Computed values

Task: estimate the r2SCAN+rVV10 result for the B2 WMo (1 1 0) surface in Pm-3m, No. 221 (17.8 Å film).
Answer: mean density of states in a window of roughly ±0.2 eV centred on E_F 0.581 states/eV per atom

Task: estimate the LDA result for the tetragonal SrFe2As2 (1 0 1) surface in I4/mmm, No. 139 (7.5 Å film) (remark: doubtful).
Answer: mean density of states in a window of roughly ±0.2 eV centred on E_F 0.887 states/eV per atom

Q: What does revPBE give for the tetragonal MoFeGa (1 0 0) surface in I4mm, No. 107 (7.1 Å film) (remark: doubtful)?
A: The mean density of states in a window of roughly ±0.2 eV centred on E_F is 1.033 states/eV per atom.

Q: What does PBE give for the B27 TiSi (1 0 0) surface (16.3 Å film)?
A: The mean density of states in a window of roughly ±0.2 eV centred on E_F is 0.517 states/eV per atom.

Q: What does rev-vdW-DF2 give for NiAs-type SnCu in P6_3/mmc, No. 194?
A: The mean density of states in a window of roughly ±0.2 eV centred on E_F is 0.331 states/eV per atom and the average v_F is 11.12 10⁵ m/s.

Q: What does PBEsol give for cubic IrCoAl2 in Fm-3m, No. 225?
A: The mean density of states in a window of roughly ±0.2 eV centred on E_F is 0.399 states/eV per atom and the average v_F is 3.472 10⁵ m/s.

Q: What does PBEsol give for the monoclinic Nb4V2C3N3 (1 0 0) surface in C2/m, No. 12 (4.6 Å film)?
A: The mean density of states in a window of roughly ±0.2 eV centred on E_F is 0.542 states/eV per atom.

Task: estimate the PBE result for hexagonal TiSSe in P6_3mc, No. 186 (remark: doubtful).
Answer: mean density of states in a window of roughly ±0.2 eV centred on E_F 0.242 states/eV per atom